First-principles data

trigonal Mg2SnO4 (magnesium orthostannate) (P-3m1) / SevenNet-l3i5 (machine-learned potential) / volume 12.5 Å³ per atom